When tetragonal AgY5 (110) (P4/mmm) (5.0 Å film) is calculated with DFT-PBEsol, the workfunction is 2.87 eV.
We ran PET-OMAD-S (machine-learned potential) on the (010) surface of Zr2N2O (C2/m) (6.4 Å film) and found that its surface energy σ is 1.25 J/m2.
We ran DFT-r2SCAN on Cs3KH4S2Se2 (P1) and found that its formation energy is -0.87 eV atom⁻¹.
When K substituting for Y in ThSi2-type YSi2 (I41/amd) (10% K) is calculated with r2SCAN-L, the electronic DOS in a window of about ±0.4 eV centered on the Fermi energy is 0.448 states/eV per atom.
We ran DFT-r2SCAN on the (110) surface of CsHSe (P21/m) (10.8 Å film) and found that its calculated band gap is 3.25 eV.
We ran r2SCAN+rVV10 on the (110) surface of Ti4FeNi (P4/mmm) (8.4 Å film) and found that its surface energy σ is 2.39 J/m2.
We ran rMS-RPBEl on rhombohedral TiLiNaTeO6 (R3) (remark: doubtful: it includes the strain energy of another functional's geometry) and found that its formation energy is -1.87 eV atom⁻¹.
When monoclinic SnGaBaSb3 (P2_1/m) is calculated with DFT (LDA), the electronic DOS in a window of about ±0.4 eV centered on the Fermi energy is 0.237 states/eV per atom.
When an iron substitutional on silver in chalcopyrite GaAgTe2 (1 in 8) is calculated with DFT-r2SCAN, the net spin magnetic moment per cell is 3 μ_B and the largest local spin magnetic moment μ_spin is 2.921 μ_B.
We ran DFT-r2SCAN on monoclinic HgCd3SeTe3 (010) (Cm) (6.8 Å film) and found that its VBM depth below vacuum is 5.50 eV.
We ran r2SCAN+D3(BJ) on rhombohedral YHBrI (R3m) and found that its mh* (harmonic average over directions) is 0.970 m_e.
We ran DFT-HSE06 on trigonal PbLiRbCl6 (11-20) (P312) (13.2 Å film) and found that its surface energy σ is 0.19 J/m2.
We ran DFT-HSE06 on a neutral zirconium vacancy (5-fold site) in triclinic Pd4Zr2HfAs4 (P1) (33-atom cell, from the pure elements) (remark: doubtful: it includes the strain energy of another functional's geometry) and found that its defect formation enthalpy ΔHf is 3.93 eV.
We ran DFT-r2SCAN on orthorhombic AlScGa4Y2N8 (Amm2) and found that its atomic volume is 13.1 Å³ per atom.
When Sr2Ag4Te3S (Amm2) is calculated with DFT-r2SCAN, the calculated band gap is 0.98 eV.
We ran DFT-r2SCAN on tetragonal SnNiBaGe2 (100) (I4mm) (9.1 Å film) and found that its surface energy σ is 0.67 J/m2.
We ran EAM (force field) on orthorhombic AlPt2 (Pnma) (remark: doubtful: it relaxed to a cell whose proportions differ from the given one's by over 8%) and found that its arithmetic mean of the Voigt and Reuss shear moduli is 58.37 GPa, its Hill-averaged Young's modulus is 161.3 GPa, its ν_VRH is 0.382, its longitudinal wave speed cL in a polycrystal is 4.454 km/s, its transverse wave speed cT in a polycrystalline solid is 1.949 km/s and its Debye temperature derived from elastic moduli is 265.5 K.
We ran DFT-r2SCAN on tetragonal Nb2Ti3C2N3 (I4/mmm) and found that its formation energy is -1.31 eV atom⁻¹.
We ran DFT-HSE06 on tetragonal Rh5Fe4Mg (P4/mmm) and found that its magnetization M is 1.87 Bohr magnetons per atom.
When an antimony substitutional on tellurium in hexagonal Na3TeH (P6_3/mmc) (1 in 6) is calculated with HLE17, the net spin magnetic moment per cell is 1 μ_B and the largest local spin magnetic moment μ_spin is 0.307 μ_B.
When a neutral zinc vacancy in orthorhombic SnZnCoO4 (Imma) (28-atom cell, from the pure elements) is calculated with r2SCAN+rVV10, the defect formation enthalpy ΔHf is 4.02 eV.
When a neutral Ca vacancy in CaAuAgIn (F-43m) (32-atom cell, from the pure elements) is calculated with optPBE-vdW (remark: doubtful: it includes the strain energy of another functional's geometry), the defect formation enthalpy ΔHf is 1.11 eV.
We ran DFT-r2SCAN on hexagonal Al3ZnSc2 (P6_3/mmc) and found that its atomic volume is 17.6 Å³ per atom.
When Li substituting for Ag (12-fold site) in Sr2Pt5Ag5 (Pmmm) (1 in 10) is calculated with DFT-HSE06, the substitution energy E_sub is -0.67 eV.